Calculated properties

r2SCAN+rVV10 gives Hf0.5Zr0.5O2 in the tetragonal P42/nmc structure with Cd replacing 6.25% of the cations, charge-balanced by vacancies on 3.12% of the O sites (stress-free, one quasi-random Hf15Zr15Cd2O62 cell) (remark: the tetragonal cell is distorted, and is tetragonal only on average) a mean Born effective charge of Cd of 2.59 e, a mean Born effective charge of Hf of 5.23 e, a mean Born effective charge of Zr of 5.32 e and a mean Born effective charge of O of -2.64 e.